- Ba2CuAgCd2S5 (Cm), +0.75% biaxial strain in the (001) plane: HSE maximum distance from Cu to its first-shell neighbors 2.331 Å, strain perpendicular to the (001) plane -0.840 %
- Cu$_4$AgLi$_5$ (Cmmm): r²SCAN maximum distance from Cu to its first-shell neighbors 2.643 Å
- CuNiRhHf (Pmmm), biaxially strained by +0.8% in the (001) plane: r²SCAN maximum distance from Cu to its first-shell neighbors 2.771 Å, strain perpendicular to the (001) plane -0.817 %
- HgCu$_2$SiSeTe$_3$ (Cm), -3.6% uniaxial strain parallel to [100]: r²SCAN maximum distance from Cu to its first-shell neighbors 2.576 Å, ⟨ε$_⊥$⟩ 1.134 %
- Cu2ZnSiS4 (Pmn21), -0.75% biaxial strain in the (001) plane: r²SCAN maximum distance from Cu to its first-shell neighbors 2.294 Å, strain perpendicular to the (001) plane 0.439 %
- GeCu$_2$O$_4$ (C2/c), +2.4% uniaxial strain parallel to [100]: HSE maximum distance from Cu to its first-shell neighbors 1.958 Å, ⟨ε$_⊥$⟩ -1.440 %
- Cu2SnTe3 (Imm2): r²SCAN maximum distance from Cu to its first-shell neighbors 2.587 Å
- CuSi (Immm): r²SCAN maximum distance from Cu to its first-shell neighbors 2.759 Å
- Cu2GeS3 (Imm2), -0.75% uniaxial strain along [010]: r²SCAN maximum distance from Cu to its first-shell neighbors 2.298 Å, ⟨ε$_⊥$⟩ 0.209 %
- CuPtLa$_2$ (Amm2), biaxially strained by -3.6% in the (100) plane: r²SCAN maximum distance from Cu to its first-shell neighbors 3.137 Å, strain perpendicular to the (100) plane 4.744 %
- orthorhombic CuGeO3 (Pmma): r2SCAN+D3(BJ) (remark: not the ground state) maximum distance from Cu to its first-shell neighbors 1.933 Å
- NiCuO$_2$ (C2/m), biaxially strained by -0.5% in the (001) plane: r²SCAN (remark: doubtful) maximum distance from Cu to its first-shell neighbors 1.963 Å, strain perpendicular to the (001) plane 0.410 %